Simulation summary

| crystal | symmetry | system | functional | density of states within about 0.4 eV of the Fermi level [states/eV per atom] |
|---|---|---|---|---|
| Hf4PdCu | P4/mmm | neutral Pd-on-Cu antisite, 54-atom cell | r²SCAN+SOC | 0.636 |